{"compound": "thulium silver telluride (TmAgTe₂)", "space_group": "P3m1, #156", "method": "r²SCAN+rVV10", "rigidity modulus [GPa]": 13, "Young's modulus E [GPa]": 36}